Computed values

According to r²SCAN, Co-for-Ni substitution at the CSL interface of NiAl(110) and 3C-SiC(111) (Si-terminated) (lowest-energy site, one solute atom per 1.16 nm², 10:14 surface unit cell match, twist angle 10.9°, SiC strain 1.4% and -0.6%) (remark: an idealized interface, with no sites tried inside the SiC) has a smallest Co-C spacing around the Co solute of 2.20 Å, a smallest Co-Si spacing around the Co solute of 2.41 Å, a smallest Co-Al spacing around the Co solute of 2.53 Å, a smallest Co-Ni spacing around the Co solute of 2.85 Å, a Co solute charge from Bader analysis of -0.79 e and a local magnetic moment of the Co solute from Hirshfeld analysis of 1.01 μB.